## MnRh₂Lu (space group Fm3̄m)
LAK results
magnetization M: 1.11 μB per atom

## RbLiGe₂Cl₆ (space group P4/mmm), at p = 3 GPa
HSE results
calculated band gap: 0.74 eV